Relaxed structures from a DFT study of an ordered monolayer of the amine C4H11N (R-NH2 → RNH2*, R = butyl) on bare WC(0001), ending in W

They can include metastable forms, forms that only their symmetry keeps from distorting, and reference structures, such as a clean host or a free molecule. Many lattices were held, and may come from another functional. Learned potentials proposed many of the starting structures, and made any amorphous part.

A slab (23 C, 22 H, 2 N and 20 W atoms), relaxed in rev-vdW-DF2 with the first 15 atoms held:
67
Lattice="-5.0353 -5.8142 0 2.5176 -4.3607 0 0 0 36" pbc="T T F"
W -2.518 -7.268 1
W 0 -5.814 1
W -2.518 -4.361 1
W 0 -2.907 1
W 0 0 1
C -0.839 -7.268 2.416
C -3.357 -5.814 2.416
C -0.839 -4.361 2.416
C 1.678 -2.907 2.416
C -0.839 -1.454 2.416
W -2.518 -7.268 3.833
W 0 -5.814 3.833
W -2.518 -4.361 3.833
W 0 -2.907 3.833
W 0 0 3.833
C -3.355 -8.721 5.26
C -0.839 -7.268 5.26
C -3.357 -5.813 5.261
C -0.839 -4.361 5.259
C -0.838 -1.453 5.259
W -2.517 -7.268 6.687
W -5.032 -5.812 6.684
W 0 -5.815 6.683
W -2.521 -4.362 6.683
W 0 -2.908 6.682
C -3.344 -8.735 8.125
C -0.834 -7.287 8.125
C -3.369 -5.794 8.143
C -0.856 -4.357 8.121
C -0.837 -1.435 8.121
W -2.528 -7.261 9.47
W -0.011 -5.818 9.463
W -2.498 -4.36 9.549
W 0.007 -2.893 9.461
W -0.007 -0.021 9.554
H 1.167 -4.131 11.796
N -2.313 -4.27 11.881
N 2.196 -4.202 11.882
H -1.775 -3.387 11.888
H -2.534 -9.057 12.092
H -0.594 -5.392 12.203
H -3.226 -4.058 12.298
H -2.088 -6.289 12.362
C -1.616 -5.326 12.633
H -3.924 -6.876 12.819
H -0.52 -1.714 12.778
C 0.052 -0.784 12.955
C -1.562 -5.145 14.148
H -2.199 -9.418 14.439
H 0.12 -6.474 14.415
C 2.324 -4.583 14.355
H -1.006 -4.221 14.401
H -1.452 -7.264 14.525
H 1.248 -4.364 14.489
H -2.581 -5.009 14.555
C -0.901 -6.35 14.82
H -3.694 -7.25 15.276
H -0.292 -2.067 15.491
C 0.298 -1.131 15.483
C -0.854 -6.252 16.342
H -0.34 -5.332 16.663
H -0.319 -7.106 16.79
H -1.868 -6.229 16.771
H -4.192 -5.358 16.875
C 0.222 -0.455 16.852
H 1.708 -4.513 17.091
H 0.57 -1.12 17.658

A slab (23 C, 22 H, 2 N and 20 W atoms), relaxed in rev-vdW-DF2 with the first 15 atoms held:
67
Lattice="-5.0353 -5.8142 0 2.5176 -4.3607 0 0 0 36" pbc="T T F"
W -2.518 -7.268 1
W 0 -5.814 1
W -2.518 -4.361 1
W 0 -2.907 1
W 0 0 1
C -0.839 -7.268 2.416
C -3.357 -5.814 2.416
C -0.839 -4.361 2.416
C 1.678 -2.907 2.416
C -0.839 -1.454 2.416
W -2.518 -7.268 3.833
W 0 -5.814 3.833
W -2.518 -4.361 3.833
W 0 -2.907 3.833
W 0 0 3.833
C -3.355 -8.721 5.26
C -0.839 -7.266 5.261
C -3.356 -5.814 5.261
C -0.839 -4.36 5.26
C -0.839 -1.453 5.26
W -2.516 -7.266 6.684
W -0.004 -5.815 6.683
W -2.517 -4.361 6.685
W 2.517 -4.361 6.683
W 0.001 -2.908 6.684
C -3.35 -8.708 8.126
C -0.85 -7.251 8.139
C -3.346 -5.827 8.12
C -0.833 -4.378 8.125
C -0.858 -1.451 8.119
W -2.538 -7.267 9.547
W -5.026 -5.816 9.464
W 0.022 -5.826 9.548
W -2.521 -4.352 9.466
W -0.016 -2.912 9.468
H -3.036 -8.418 11.842
H 0.513 -4.652 11.823
N -2.544 -7.51 11.883
N 0.029 -5.564 11.864
H -1.564 -7.735 12.093
H -0.95 -5.345 12.085
H -0.823 -2.207 12.616
H -4.193 -6.485 12.65
H -2.336 -3.068 12.843
C -3.135 -6.654 12.927
C 0.635 -6.421 12.899
H -2.664 -5.653 12.882
C -2.991 -7.273 14.318
C 0.486 -5.822 14.298
H 1.072 -4.883 14.35
H -3.581 -8.211 14.352
H -1.937 -7.579 14.466
H -0.57 -5.523 14.451
H -4.455 -6.045 15.349
H -0.565 -2.703 15.306
H -2.801 -5.438 15.441
H -2.217 -3.319 15.382
C -1.617 -2.391 15.438
C -3.404 -6.365 15.475
C -3.218 -7.047 16.831
C 0.711 -6.1 16.808
H 1.327 -5.191 16.904
H 1.205 -2.147 16.902
H -2.167 -7.343 16.979
H -0.34 -5.802 16.958
H -1.53 -2.418 17.63
H -3.503 -6.389 17.668

A slab (23 C, 22 H, 2 N and 20 W atoms), relaxed in rev-vdW-DF2 with the first 15 atoms held:
67
Lattice="-5.0353 -5.8142 0 2.5176 -4.3607 0 0 0 36" pbc="T T F"
W -2.518 -7.268 1
W 0 -5.814 1
W -2.518 -4.361 1
W 0 -2.907 1
W 0 0 1
C -0.839 -7.268 2.416
C -3.357 -5.814 2.416
C -0.839 -4.361 2.416
C 1.678 -2.907 2.416
C -0.839 -1.454 2.416
W -2.518 -7.268 3.833
W 0 -5.814 3.833
W -2.518 -4.361 3.833
W 0 -2.907 3.833
W 0 0 3.833
C -3.356 -8.721 5.259
C -0.839 -7.267 5.261
C -3.355 -5.814 5.26
C -0.839 -4.362 5.26
C -0.839 -1.454 5.259
W -2.515 -7.266 6.683
W -0.004 -5.816 6.684
W -2.517 -4.362 6.688
W 0 -2.908 6.683
W 0 -0.001 6.682
C -3.354 -8.704 8.12
C -0.851 -7.248 8.143
C -3.342 -5.828 8.126
C -0.834 -4.379 8.127
C -0.857 -1.449 8.122
W -2.509 -10.164 9.46
W -2.528 -7.287 9.55
W -2.522 -4.349 9.473
W -0.016 -2.908 9.462
W 0.02 -5.82 9.552
H 0.643 -4.605 11.744
H -3.805 -7.252 11.844
N -2.772 -7.241 11.868
N 0.16 -5.511 11.886
H -2.512 -6.29 12.158
H -0.777 -5.267 12.228
H -0.677 -2.282 12.348
H -2.666 -9.222 12.491
H -1.162 -8.338 12.611
C -2.244 -8.25 12.805
C -1.623 -1.993 12.848
H -2.186 -2.931 12.972
H 1.935 -4.914 14.087
C 1.16 -5.692 14.204
C -2.535 -7.934 14.278
H -0.418 -4.212 14.265
H -2.513 -6.836 14.412
H -3.569 -8.235 14.534
H -0.906 -5.812 14.823
C -0.08 -5.081 14.859
H -3.03 -3.972 14.926
H -0.927 -2.091 14.885
H -4.145 -5.304 15.232
C -1.542 -8.563 15.261
C 0.149 -4.653 16.307
H 0.944 -3.896 16.375
C -1.73 -8.069 16.697
H -1.587 -6.978 16.761
H -0.762 -4.221 16.753
H 0.454 -5.509 16.931
H -2.743 -8.285 17.071
H -3.531 -4.185 17.385

A slab (13 C, 11 H, 1 N and 12 W atoms), relaxed in rev-vdW-DF2 with the first 9 atoms held:
37
Lattice="-2.5176 -4.3607 0 2.5176 -4.3607 0 0 0 36" pbc="T T F"
W 0 -5.814 1
W 0 -2.907 1
W 0 0 1
C -0.839 -4.361 2.416
C 1.678 -2.907 2.416
C -0.839 -1.454 2.416
W 0 -5.814 3.833
W 0 -2.907 3.833
W 0 0 3.833
C -0.839 -4.361 5.26
C 1.678 -2.907 5.26
C -0.839 -1.454 5.26
W 0 -5.814 6.68
W 0 -2.907 6.686
W 0 0 6.685
C -0.83 -7.255 8.127
C 1.662 -5.816 8.127
C -0.83 -4.374 8.127
W -0.004 -5.813 9.548
W 2.516 -4.362 9.472
W 0.001 -2.911 9.472
N 0.053 -5.892 11.875
H 0.665 -6.709 12.005
H 0.593 -5.056 12.135
H 0.741 -2.462 12.209
H -1.756 -5.091 12.552
C -1.171 -6.022 12.685
H -0.318 -7.257 14.242
C -0.943 -6.344 14.159
H -0.319 -2.994 14.361
H -0.37 -5.534 14.651
H -0.363 -1.291 14.825
C 0.253 -2.208 14.894
H 1.018 -3.532 16.45
C 0.428 -2.604 16.358
H -0.542 -2.773 16.851
H 0.957 -1.818 16.922

A slab (13 C, 11 H, 1 N and 12 W atoms), relaxed in rev-vdW-DF2 with the first 9 atoms held:
37
Lattice="-2.5176 -4.3607 0 2.5176 -4.3607 0 0 0 36" pbc="T T F"
W 0 -5.814 1
W 0 -2.907 1
W 0 0 1
C -0.839 -4.361 2.416
C 1.678 -2.907 2.416
C -0.839 -1.454 2.416
W 0 -5.814 3.833
W 0 -2.907 3.833
W 0 0 3.833
C -0.84 -4.361 5.26
C 1.679 -2.907 5.26
C -0.839 -1.454 5.26
W 0 -5.814 6.681
W 0 -2.907 6.686
W 0 0 6.685
C -0.832 -7.254 8.124
C 1.661 -5.813 8.127
C -0.832 -4.374 8.128
W 0.001 -8.716 9.472
W -0.002 -5.821 9.549
W -0.002 -2.902 9.473
N -0.035 -5.749 11.893
H -0.396 -4.796 12.029
H 0.96 -5.749 12.148
H 0.722 -2.455 12.198
H -0.319 -7.709 12.561
C -0.803 -6.721 12.689
C -0.986 -6.363 14.162
H -1.436 -5.353 14.239
H -0.317 -3.104 14.307
H -0.006 -6.304 14.675
H 1.102 -4.015 14.831
C 0.631 -3.014 14.874
C 0.327 -2.645 16.324
H -0.17 -1.662 16.386
H -0.334 -3.386 16.801
H 1.252 -2.587 16.922

A slab (13 C, 11 H, 1 N and 12 W atoms), relaxed in rev-vdW-DF2 with the first 9 atoms held:
37
Lattice="-2.5176 -4.3607 0 2.5176 -4.3607 0 0 0 36" pbc="T T F"
W 0 -5.814 1
W 0 -2.907 1
W 0 0 1
C -0.839 -4.361 2.416
C 1.678 -2.907 2.416
C -0.839 -1.454 2.416
W 0 -5.814 3.833
W 0 -2.907 3.833
W 0 0 3.833
C -0.839 -4.361 5.26
C 1.679 -2.907 5.26
C -0.839 -1.453 5.261
W 0 -5.814 6.685
W 0 -2.907 6.681
W 0 0 6.685
C -0.832 -4.346 8.127
C 1.662 -2.905 8.125
C -0.831 -1.467 8.128
W 0 -8.716 9.471
W -0.001 -5.812 9.471
W 0.003 -2.913 9.55
N -0.01 -2.78 11.891
H 0.236 -1.787 11.975
H -1.013 -2.856 12.099
H 1.538 -4.174 12.152
H -0.724 -5.12 12.839
C 0.81 -3.634 12.79
H 1.383 -3 13.491
C -0.046 -4.628 13.564
H 0.608 -5.423 13.966
H -1.486 -3.2 14.338
C -0.838 -4.011 14.718
H 0.105 -1.153 14.78
H -0.132 -3.535 15.422
C -1.694 -5.033 15.461
H -1.068 -5.829 15.899
H -2.266 -4.57 16.281

A slab (29 C, 22 H, 2 N and 28 W atoms), relaxed in rev-vdW-DF2 with the first 21 atoms held:
81
Lattice="-7.5529 -7.2678 0 2.5176 -4.3607 0 0 0 36" pbc="T T F"
W -5.035 -8.721 1
W -2.518 -7.268 1
W -5.035 -5.814 1
W 0 -5.814 1
W -2.518 -4.361 1
W 0 -2.907 1
W 0 0 1
C -3.357 -8.721 2.416
C -5.874 -7.268 2.416
C -0.839 -7.268 2.416
C -3.357 -5.814 2.416
C -0.839 -4.361 2.416
C 1.678 -2.907 2.416
C -0.839 -1.454 2.416
W -5.035 -8.721 3.833
W -2.518 -7.268 3.833
W -5.035 -5.814 3.833
W 0 -5.814 3.833
W -2.518 -4.361 3.833
W 0 -2.907 3.833
W 0 0 3.833
C -3.358 -8.723 5.26
C -5.876 -7.268 5.261
C -0.839 -7.268 5.261
C -3.357 -5.816 5.26
C -0.839 -4.36 5.262
C 1.678 -2.908 5.262
C -0.839 -1.454 5.262
W -5.036 -8.721 6.684
W -2.518 -7.268 6.686
W -5.038 -5.817 6.686
W 0 -5.813 6.685
W -2.514 -4.36 6.687
W 0 -2.907 6.691
W 0 0 6.69
C -5.866 -10.156 8.128
C -3.375 -8.719 8.127
C -5.864 -7.278 8.132
C -0.829 -7.249 8.127
C -3.354 -5.816 8.116
C -0.833 -4.374 8.136
C -0.858 -1.449 8.13
W -5.034 -11.624 9.475
W -2.509 -7.277 9.477
W -5.021 -5.798 9.476
W -2.537 -4.361 9.48
W -0.003 -2.902 9.476
W -5.034 -8.726 9.555
W 0.003 -5.824 9.56
N -5.055 -8.621 11.865
N -0.042 -5.643 11.878
H 0.418 -4.722 11.921
H -6.066 -8.534 12.029
H -4.636 -7.7 12.052
H -1.038 -5.483 12.075
H -2.87 -4.055 12.204
H -4.88 -10.627 12.41
H -3.381 -9.689 12.501
H -0.981 -2.512 12.491
C -4.461 -9.655 12.737
C -1.973 -2.206 12.877
C -2.849 -3.424 13.12
H -1.384 -7.467 13.26
H -3.322 -6.103 13.643
H 0.705 -6.031 13.836
H -6.73 -8.652 14.09
C -4.706 -9.429 14.229
H -1.346 -4.567 14.184
C -2.397 -4.251 14.324
H 0.918 -3.137 14.289
H -4.253 -8.468 14.543
C -6.184 -9.451 14.627
C -3.283 -5.476 14.551
H -4.171 -10.22 14.79
H -4.316 -5.172 14.785
H -2.399 -3.617 15.231
H -2.918 -6.101 15.382
C 1.154 -2.011 16.13
H 0.084 -2.019 16.39
H -5.973 -8.324 16.482
H -5.909 -10.088 16.696

A slab (29 C, 22 H, 2 N and 28 W atoms), relaxed in rev-vdW-DF2 with the first 21 atoms held:
81
Lattice="-5.0353 5.8142 0 -2.5176 -7.2678 0 0 0 36" pbc="T T F"
W -2.518 -4.361 1
W -5.035 -2.907 1
W -2.518 -1.454 1
W -5.035 0 1
W 0 0 1
W -2.518 1.454 1
W -5.035 2.907 1
C -3.357 -5.814 2.416
C -3.357 -2.907 2.416
C -5.875 -1.454 2.416
C -0.839 -1.454 2.416
C -3.357 0 2.416
C -5.875 1.454 2.416
C -3.357 2.907 2.416
W -2.518 -4.361 3.833
W -5.035 -2.907 3.833
W -2.518 -1.454 3.833
W -5.035 0 3.833
W 0 0 3.833
W -2.518 1.454 3.833
W -5.035 2.907 3.833
C -3.355 -5.814 5.261
C -3.355 -2.908 5.263
C -5.874 -1.453 5.261
C -0.84 -1.454 5.262
C -3.357 -0.001 5.261
C -5.875 1.455 5.262
C -3.356 2.908 5.26
W -2.517 -4.358 6.69
W -5.03 -2.907 6.686
W -2.519 -1.458 6.689
W -5.036 0.002 6.686
W -0.002 0.001 6.686
W -2.515 1.452 6.684
W -5.04 2.909 6.688
C -3.348 -5.802 8.129
C -3.339 -2.907 8.15
C -5.872 -1.451 8.115
C -0.864 -1.457 8.134
C -3.346 -0.015 8.125
C -5.895 1.459 8.135
C -3.354 2.909 8.111
W -5.052 -2.9 9.479
W -5.025 0.016 9.472
W -2.528 1.459 9.471
W -5.004 2.902 9.481
W -5.025 5.796 9.469
W -2.535 -4.375 9.559
W -2.528 -1.442 9.562
H -2.066 -5.576 11.894
N -2.408 -4.602 11.871
N -2.459 -1.239 11.879
H -1.658 -0.596 11.955
H -1.61 -4.034 12.189
H -3.84 0.275 12.249
H -2.138 -2.133 12.265
H -4.487 -1.355 12.408
H -1.827 2.101 12.399
H -4.028 -3.453 12.551
C -3.61 -0.729 12.656
C -3.585 -4.444 12.751
C -3.285 -4.628 14.237
C -3.384 -0.671 14.164
H -2.934 -5.662 14.422
H -2.513 -0.026 14.392
H -2.446 -3.966 14.533
H -3.131 -1.678 14.549
H -4.846 0.876 14.521
H -5.497 -0.763 14.607
H -2.813 2.27 14.833
H -4.857 -3.303 14.903
C -4.624 -0.144 14.89
C -4.5 -4.327 15.117
C -4.477 -0.126 16.41
C -4.195 -4.469 16.608
H -3.627 0.503 16.721
H -3.845 -5.488 16.847
H -4.299 -1.14 16.803
H -3.402 -3.769 16.917
H -5.381 0.268 16.9
H -5.082 -4.265 17.227

A slab (29 C, 22 H, 2 N and 28 W atoms), relaxed in rev-vdW-DF2 with the first 21 atoms held:
81
Lattice="-7.5529 -7.2678 0 2.5176 -4.3607 0 0 0 36" pbc="T T F"
W -5.035 -8.721 1
W -2.518 -7.268 1
W -5.035 -5.814 1
W 0 -5.814 1
W -2.518 -4.361 1
W 0 -2.907 1
W 0 0 1
C -3.357 -8.721 2.416
C -5.874 -7.268 2.416
C -0.839 -7.268 2.416
C -3.357 -5.814 2.416
C -0.839 -4.361 2.416
C 1.678 -2.907 2.416
C -0.839 -1.454 2.416
W -5.035 -8.721 3.833
W -2.518 -7.268 3.833
W -5.035 -5.814 3.833
W 0 -5.814 3.833
W -2.518 -4.361 3.833
W 0 -2.907 3.833
W 0 0 3.833
C -3.357 -8.721 5.261
C -5.874 -7.268 5.26
C -0.84 -7.269 5.262
C -3.357 -5.814 5.262
C -0.841 -4.362 5.261
C 1.678 -2.908 5.259
C -0.841 -1.455 5.26
W -5.032 -8.72 6.685
W -2.518 -7.267 6.691
W -5.035 -5.813 6.685
W -0.001 -5.814 6.686
W -2.518 -4.361 6.692
W -0.003 -2.91 6.685
W 0 0 6.684
C -3.349 -8.733 8.132
C -5.862 -7.25 8.128
C -0.83 -7.251 8.129
C -3.376 -5.811 8.133
C -0.829 -4.373 8.135
C 1.68 -2.909 8.111
C -0.858 -1.451 8.127
W -5.056 -8.721 9.475
W -2.522 -7.264 9.477
W -2.513 -4.355 9.482
W 0.018 -2.889 9.472
W 0.005 -0.014 9.472
W -5.04 -5.807 9.559
W -0.002 -5.829 9.56
N -5.108 -5.767 11.877
N 0.085 -5.612 11.878
H 0.435 -4.642 11.872
H -4.502 -9.308 12.056
H -0.906 -5.564 12.145
H -4.548 -4.932 12.089
H -4.56 -6.588 12.161
H -2.422 -4.015 12.334
H -6.921 -6.677 12.38
H -0.687 -2.294 12.387
C -3.89 -10.076 12.574
C -1.669 -2.067 12.849
C -2.398 -3.348 13.225
H -0.938 -7.481 13.458
H -1.475 -1.476 13.769
H -2.584 -6.021 13.947
H -5.792 -8.839 14.029
C -3.838 -9.756 14.064
H -3.267 -8.818 14.218
H -0.699 -4.276 14.191
C -1.757 -4.055 14.42
H 1.747 -3.268 14.517
C -5.248 -9.587 14.638
H -5.812 -6.186 14.618
C -2.489 -5.339 14.811
H -3.509 -5.12 15.166
H -1.739 -3.363 15.284
H -1.964 -5.881 15.613
C -5.253 -9.165 16.106
H -4.714 -8.213 16.244
H -6.278 -9.028 16.486
H -4.758 -9.919 16.739
